Simulation summary

When Bi4 Cl4 O1 S1 Se2 (Cm, monoclinic) is calculated with rVV10, the calculated smallest direct gap is 1.407 eV.
When Cd1 Pb6 Se7 (I4/mmm, tetragonal) is calculated with PBE0+SOC, the calculated smallest direct gap is 1.040 eV.
We ran evGW0@r2SCAN on MgHg2ZnTe4 (Pmm2) and found that its calculated smallest direct gap is 1.194 eV.
We ran M05-2X on orthorhombic AgCNS and found that its calculated smallest direct gap is 6.101 eV.
When Ba3 Mo1 O6 (C2/m, monoclinic) (+2% biaxial strain parallel to (010), zero out-of-plane strain) is calculated with PBE0+SOC, the calculated smallest direct gap is 4.362 eV.
We ran HSE06 on 27R-SiC (R3m) (-1.5% uniaxial strain along [1-100]) and found that its calculated smallest direct gap is 4.179 eV, its energy relative to the unstrained cell is 3.648 meV/atom and its uniaxial stress, positive in tension is -7.592 GPa. As measured, unstrained SiC (3C, F-43m) has a smallest direct gap of 6.0 eV (298 K).
When Al1 K1 Se2 (R3̄m, rhombohedral) is calculated with PBEsol, the calculated smallest direct gap is 2.081 eV.
When Mg6S5Te (Cm) is calculated with HISS, the calculated smallest direct gap is 3.067 eV.